Simulation summary

DFT (PBEsol) run on K2MgCoH6(11-20) in No. 164, 8.6-Å-thick slab finished: surface formation energy = 0.3 J/m2
PET-OMat-S (machine-learned potential) run on Ti2VMo5 in I4/mmm, Ta substituting for V, 1 in 4 finished: substitutional energy = -0.2 eV
DFT (r2SCAN) run on zincite (ZnO), As on the Zn site, 1/24 substitution finished: substitutional energy = 3.6 eV
DFT (PBEsol) run on Sr2Zn4GaSn3 in P-4m2, neutral Sr vacancy, 30-atom cell finished: mean outward NN displacement Δr around the defect = -0.024 Å, largest displacement magnitude among host-lattice atoms = 0.082 Å
r2SCAN+D3(BJ) run on Al12Si(001) in No. 204, 7.6-Å-thick slab (remark: doubtful) finished: density of states within about 0.2 eV of the Fermi energy = 0.344 states/eV per atom
vdW-DF2 run on Ru3Te8 in No. 148, neutral Ru vacancy defect, 33-atom host supercell, Ru-rich regime (remark: doubtful: it includes the strain energy of another functional's geometry) finished: formation energy E_f = 0.9 eV
RS-DDH run on wurtzite ZnSe in No. 186 finished: theoretical largest energy gap near the Fermi level = 2.429 eV, theoretical energy gap between occupied and unoccupied states = 2.429 eV [measured: band gap = 2.8 eV (wurtzite, 0 K, direct)]
DFT (r2SCAN) run on BaAlGa3O7 in P63 finished: conduction-band effective mass = 0.35 m_e
DFT (r2SCAN) run on Cd3STe2 in No. 156, neutral Cd vacancy defect (site 5 of 6), periodic cell with 48 atoms (remark: doubtful) finished: theoretical largest energy gap near the Fermi level = 0.633 eV
MS-B86bl run on Zr3FeCu in No. 12 finished: density of states within about 0.2 eV of the Fermi energy = 0.953 states/eV per atom
TASK run on B7N4P3 in No. 8, 2D sheet, thickness of 2 layers (remark: doubtful) finished: ionisation energy = 3.8 eV
DFT (r2SCAN) run on Bi3SbO2S4 in No. 8 finished: formation enthalpy = -0.7 eV per atom